compound	space group	method	bulk modulus [GPa]
W6IrAl	Pm-3, No. 200	PET-OMat-S (machine-learned potential)	270